Calculated properties

crystal & space group & system & theory & result \\
\hline
chalcopyrite AgGaS2 & I-42d & Al substituting for Ga, 1 in 16 & HSE06 & lattice constant a 5.769 angstrom; c-axis lattice parameter 10.46 angstrom; doped-site bond distance d$_{avg}$, averaged over the 4 nearest neighbours 2.264 angstrom; relative change in volume per atom -0.110 % \\
tetragonal USbS & No. 129 & substitutional Pu on the U site, site fraction 1/8 & PBEsol & lattice constant a 4.003 angstrom; c-axis lattice parameter 8.228 angstrom; doped-site bond distance d$_{avg}$, averaged over the 5 nearest neighbours 2.854 angstrom; relative change in volume per atom 0.438 % \\
cubic TaFe$_{4}$Au & No. 216 & - & r2SCAN & lattice constant a 6.857 angstrom \\
tetragonal PdAu$_{12}$Ag$_{3}$ & No. 123 & - & r2SCAN & lattice constant a 4.114 angstrom; c-axis lattice parameter 16.34 angstrom \\